First-principles data

Within r2SCAN, the (0001) surface plane of rhombohedral LiFe6Ge4 (space group R-3m) (3 Fe termination above Ge) is found to have a work function of 4.64 eV.